DFT results

r2SCAN+U gives Ba₂O₆WY (P4₂/m) an effective density of valence states at 300 K of 4.6e+20 per cm³, a distance to the next valence band of its spin of 0.00 eV and a distance to the valence top of the other spin of 2.34 eV. r2SCAN gives K₄NpO₁₂Pu₃ (C2/m) an effective density of valence states at 300 K of 2.5e+20 per cm³, a distance to the next valence band of its spin of 0.00 eV and a distance to the valence top of the other spin of 0.59 eV. r2SCAN+rVV10 gives AmBrI (Pnma) an effective density of valence states at 300 K of 1.3e+21 per cm³, a distance to the next valence band of its spin of 0.00 eV and a distance to the valence top of the other spin of 2.45 eV. r2SCAN+U gives Mo₁₆O₄₄Y (P1) an effective density of valence states at 300 K of 1.7e+20 per cm³, a distance to the next valence band of its spin of 0.03 eV and a distance to the valence top of the other spin of 0.09 eV. r2SCAN gives GdKO₈Se₂ (P-3m1) an effective density of valence states at 300 K of 3.9e+20 per cm³, a distance to the next valence band of its spin of 0.00 eV and a distance to the valence top of the other spin of 0.07 eV. r2SCAN gives PbS₅U₂ (P2₁/c) an effective density of valence states at 300 K of 3.9e+20 per cm³, a distance to the next valence band of its spin of 0.00 eV and a distance to the valence top of the other spin of 1.00 eV. r2SCAN+rVV10 gives C₃₀H₃₀Gd₂N₂O₁₆ (P-1) an effective density of valence states at 300 K of 4.9e+20 per cm³, a distance to the next valence band of its spin of 0.02 eV and a distance to the valence top of the other spin of 0.03 eV. r2SCAN+rVV10 gives I₂O₈Pu (P2₁/c) an effective density of valence states at 300 K of 3.3e+20 per cm³, a distance to the next valence band of its spin of 0.00 eV and a distance to the valence top of the other spin of 0.24 eV. r2SCAN predicts that Ca₃Ce₂N₆Np (C2/m) has an effective density of valence states at 300 K of 5.2e+20 per cm³, a distance to the next valence band of its spin of 0.01 eV and a distance to the valence top of the other spin of 1.14 eV. r2SCAN predicts that BiCeLi₂S₄ (P2/m) has an effective density of valence states at 300 K of 1.4e+21 per cm³, a distance to the next valence band of its spin of 1.41 eV and a distance to the valence top of the other spin of 1.42 eV. r2SCAN gives Li₇NpS₆ (R3) an effective density of valence states at 300 K of 5.7e+20 per cm³, a distance to the next valence band of its spin of 0.04 eV and a distance to the valence top of the other spin of 0.51 eV. r2SCAN+U gives F₆LiMoV (P-31c) an effective density of valence states at 300 K of 7.3e+20 per cm³ and a distance to the next valence band of its spin of 0.00 eV.